Computed values

Ag4Pd2Ba3 [C2/m, #12] was studied in r²SCAN, where its nearest neighbours (Pd–Ag) equals 2.73 Å, its nearest neighbours (Ba–Pd) equals 3.41 Å and its nearest neighbours (Ba–Ag) equals 3.44 Å.
In5RuLa [P4/mmm, #123] was studied in r²SCAN, where its reflectance (450 nm) equals 58 %, its reflectance (550 nm) equals 57 %, its reflectance (633 nm) equals 53 % and its reflectance (650 nm) equals 52 %.
GaAu6Cu5 [P2/m, #10] was studied in r²SCAN, where its volume equals 14.8 Å³ per atom.
Within r²SCAN, Ga4Fe [Im-3m, #229] is found to have a bulk modulus of 89 GPa.
C12H14Cl2N2O8 [P-1, #2] was studied in r²SCAN+rVV10, where its mean Bader charge (C) equals 0.22 e, its mean Bader charge (H) equals 0.14 e, its mean Bader charge (O) equals -1.06 e, its mean Bader charge (N) equals -1.34 e and its mean Bader charge (Cl) equals 3.30 e.
MnYSrSe4 [P21/m, #11] was studied in r²SCAN+rVV10, where its electron effective mass equals 0.30 electron masses.
Within r²SCAN, SnZrSb [Fddd, #70] is found to have a states at the Fermi level of 0.48 per eV per atom.
Rh12SrB6 [R-3m, #166] was studied in r²SCAN, where its width of hyperbolic range equals 0.00 eV and its mean interband ε2 from 800 to 2500 nm equals 44.
Within r²SCAN, Al3MoTi2 [Cmmm, #65] is found to have a mean interband ε2 from 800 to 2500 nm of 36.
Cu5Te2S2 [C2/m] was studied in r²SCAN, where its formation energy equals -0.15 eV per atom.
Sc3Te3Se [I4132, #214] was studied in r²SCAN+rVV10, where its formation energy equals -1.55 eV per atom.
PaHI2 [R3m, #160] was studied in r²SCAN+rVV10, where its states at Fermi level with spin-orbit coupling equals 0.06 per eV per atom.